| Crystal | Case | Theory | Length of the shortest adsorbate-to-surface O-Ru bond [Å] | Length of the shortest adsorbate-to-surface H-Ru bond [Å] | Largest change in Ti-O bond length on adsorption [Å] | Largest change in C-H bond length on adsorption [Å] | Largest change in C-O bond length on adsorption [Å] |
|---|---|---|---|---|---|---|---|
| Ti(OiPr)4 adsorbed on bare Ru(0001) | coverage 0.63 per nm², intact | r2SCAN+rVV10 | 2.14 | 2.05 | 0.087 | 0.025 | 0.024 |